Relaxed structures from a DFT study of the reaction TiF4* → TiF3* + F* on Al-terminated Al3Ti(110) precovered with 15.0 F per nm²

They can include metastable forms and reference structures, such as a clean host or a free molecule. Learned potentials proposed many of the starting structures, and made any amorphous part.

A slab (Al66F21Ti18), relaxed in rev-vdW-DF2 with the first 48 atoms held:
105
Lattice="10.842 0 0 -2.7105 12.9145 0 0 0 25" pbc="T T F"
Al 1.355 2.152 6
Al 4.066 2.152 6
Al 6.776 2.152 6
Al 9.487 2.152 6
Al -1.355 6.457 6
Al 1.355 6.457 6
Al 4.066 6.457 6
Al 6.776 6.457 6
Al -1.355 10.762 6
Al 1.355 10.762 6
Al 4.066 10.762 6
Al 6.776 10.762 6
Al 0 0 7.355
Ti 2.711 0 7.355
Al 5.421 0 7.355
Ti 8.132 0 7.355
Ti 0 4.305 7.355
Al 2.71 4.305 7.355
Ti 5.421 4.305 7.355
Al 8.132 4.305 7.355
Al 0 8.61 7.355
Ti 2.711 8.61 7.355
Al 5.421 8.61 7.355
Ti 8.131 8.61 7.355
Al 1.355 2.152 8.71
Al 4.066 2.152 8.71
Al 6.776 2.152 8.71
Al 9.487 2.152 8.71
Al -1.355 6.457 8.71
Al 1.355 6.457 8.71
Al 4.066 6.457 8.71
Al 6.776 6.457 8.71
Al -1.355 10.762 8.71
Al 1.355 10.762 8.71
Al 4.066 10.762 8.71
Al 6.776 10.762 8.71
Ti 0 0 10.066
Al 2.711 0 10.066
Ti 5.421 0 10.066
Al 8.132 0 10.066
Al 0 4.305 10.066
Ti 2.71 4.305 10.066
Al 5.421 4.305 10.066
Ti 8.132 4.305 10.066
Ti 0 8.61 10.066
Al 2.711 8.61 10.066
Ti 5.421 8.61 10.066
Al 8.131 8.61 10.066
Al 1.408 2.176 11.445
Al 4.099 2.163 11.409
Al 9.436 6.425 11.422
Al 1.307 6.485 11.41
Al 4.115 10.739 11.425
Al 1.345 10.784 11.351
Al 6.797 2.146 11.469
Al 9.501 2.134 11.529
Al 4.034 6.423 11.479
Al 6.766 6.445 11.523
Al -1.364 10.765 11.539
Al 6.788 10.741 11.569
Ti 2.751 0.021 12.69
Al 0.125 0.084 12.727
Al 2.764 4.296 12.719
Ti 0.032 4.38 12.685
Al 5.307 8.485 12.732
Ti 2.67 8.705 12.661
Al 2.692 12.698 12.685
Ti 5.49 12.888 12.746
Al 8.166 4.206 12.802
Ti 5.447 4.273 12.752
Ti 8.06 8.591 12.78
Al -0.033 8.687 12.785
F 6.511 0.102 14.038
F -1.066 7.798 14.129
Al 1.203 10.674 14.075
F 3.895 0.845 14.302
F 2.123 7.421 14.336
F 0.44 3.055 14.4
Al 3.98 2.624 14.479
Al 6.99 10.796 14.47
Al 1.495 5.728 14.593
Al -1.308 11.411 14.591
F 6.203 12.473 14.612
Al -1.123 5.85 14.676
F 7.385 8.982 14.675
Al 9.468 2.814 14.819
Al 6.56 5.702 14.76
Al 4.034 7.055 14.811
Al 3.742 9.905 14.817
Al 6.474 3.081 14.926
Al 1.148 1.332 14.955
F 8.14 6.405 15.35
F 5.37 10.371 15.387
F 7.902 2.16 15.508
F 2.482 2.399 15.584
F 2.498 10.946 15.584
F 3.013 5.771 15.695
F 10.375 1.548 15.822
F 0.264 6.302 15.847
F 5.542 6.775 15.798
F 5.157 2.324 15.913
F 9.538 4.253 15.882
F 3.69 8.471 15.959
F -1.153 12.827 15.966
F 6.72 4.438 16.12
